DFT results

H_i in a-In-Ga-Zn-O (In:Ga:Zn = 2:1:1), defect charge 0, H bridging Zn and In at 1.69 and 2.07 Å respectively, H to nearest O 2.32 Å
functional: r2SCAN
remark: a learned potential made the glass
net Bader charge of H: -0.27 e

an O vacancy holding one H in amorphous In-Ga-Zn oxide (In:Ga:Zn = 2:3:1), charge 0, with H bonded to Ga at 1.57 Å, and 2.49 Å from the nearest O
functional: r2SCAN
remark: a learned potential made the glass
net Bader charge of H: -0.43 e

TiSi (Pnma), H trapped at a vacancy of Ti, H next to 3 Ti and 4 Si
functional: r2SCAN
H Bader charge: -0.48 e
hydrogen atomic volume V from Bader partitioning: 5.4 Å^3

substitutional hydrogen on an oxygen site, H_O, in amorphous indium gallium zinc oxide (In:Ga:Zn = 2:1:3), charge 0, with H bonded to Zn at 1.75 Å, In at 2.11 Å, Zn at 2.20 Å, and 2.74 Å from the nearest O
functional: r2SCAN
remark: a learned potential made the glass
net Bader charge of H: -0.49 e

Pd$_{2}$Si (P-62m, hexagonal), hydrogen trapped by the silicon vacancy, lowest in energy of the symmetry-distinct Si sites, H–Pd coordination number 3
functional: r2SCAN
H Bader charge: -0.09 e
hydrogen atomic volume V from Bader partitioning: 4.3 Å^3

interstitial H in amorphous Ga-Zn oxide (Ga:Zn = 5:1), charge 0, with H bonded to Ga at 2.02 Å, and 1.88 Å from the nearest O
functional: r2SCAN
remark: a learned potential made the glass
net Bader charge of H: -0.03 e

substitutional hydrogen on an oxygen site, H_O, in amorphous indium gallium zinc oxide (In:Ga:Zn = 4:1:1), H bound to a pair of In atoms at distances of 1.86 and 1.90 Å, q = 0, no O closer to H than the one at 2.35 Å
functional: r2SCAN
remark: a learned potential made the glass
net Bader charge of H: -0.43 e

Fe (Im-3m, cubic), hydrogen interstitial, ferromagnetic, energetically preferred site, H with 4 Fe neighbors
functional: RPBE
H Bader charge: -0.38 e
hydrogen atomic volume V from Bader partitioning: 3.1 Å^3
magnetic moment on the H atom: 0.02 Bohr magnetons
total magnetic moment difference M$_{defect}$ − M$_{perfect}$: 0.3 Bohr magnetons

interstitial H in non-crystalline Ga-Zn oxide of metal ratio Ga:Zn = 2:1, H bound to a pair of Zn atoms at distances of 1.79 and 1.93 Å, q = 0, no O closer to H than the one at 2.31 Å
functional: r2SCAN
remark: a learned potential made the glass
net Bader charge of H: -0.14 e

H_i in a-In-Ga-Zn-O (In:Ga:Zn = 1:3:2), H bound to a pair of Zn atoms at distances of 1.71 and 1.86 Å, q = 0, no O closer to H than the one at 2.41 Å
functional: r2SCAN
remark: a learned potential made the glass
net Bader charge of H: -0.18 e

Cu (Fm-3m, cubic), brittle cleavage on a (111) plane containing an interstitial hydrogen layer, 36.17 H atoms/nm² (2 per primitive in-plane cell), charge-neutral supercell, cleavage plane between atomic layers 2.06 Å apart, H in the crystal prior to cleavage
functional: r2SCAN
remark: the guests by themselves already part the crystal
H Bader charge: -0.26 e
distance from hydrogen to the closest copper atom (lesser of 2 distinct values): 1.687 Å
d$_{min}$(H–Cu), higher of 2 distinct values: 1.688 Å
length increase ΔL perpendicular to the sheet: 2.07 Å

RhSi (Pnma, orthorhombic), hydrogen interstitial migration, at the highest-energy transition state for diffusion along [010], H coordinated by 1 Rh and 2 Si
functional: r2SCAN
H Bader charge: -0.10 e
hydrogen atomic volume V from Bader partitioning: 3.0 Å^3

additional H atom in a-Ta$_{2}$N, 1.90, 2.04 and 2.05 Å from nearby tantalum atoms, at one cell's lowest-energy site
functional: r2SCAN
remark: a learned potential made the glass
q$_{Bader}$(H): -0.56 e
approx. partial volume V_H: 1.1 Å^3
maximum atomic displacement in the host (occurring for Ta): 0.08 Å

an O vacancy holding one H in amorphous InGaZnO4 (cooled at 270 K/ps), charge 0, with H bonded to Ga at 1.71 Å, Zn at 1.76 Å, and 2.60 Å from the nearest O
functional: r2SCAN
remark: a learned potential made the glass
net Bader charge of H: -0.46 e

interstitial H in amorphous In-Zn oxide (In:Zn = 1:1), charge 0, with H bonded to Zn at 1.76 Å, Zn at 1.83 Å, and 2.39 Å from the nearest O
functional: r2SCAN
remark: a learned potential made the glass
net Bader charge of H: -0.20 e

an O vacancy holding one H in amorphous In-Zn oxide (In:Zn = 2:1), charge 0, with H bonded to In at 1.87 Å, In at 2.11 Å, and 2.40 Å from the nearest O
functional: r2SCAN
remark: a learned potential made the glass
net Bader charge of H: -0.47 e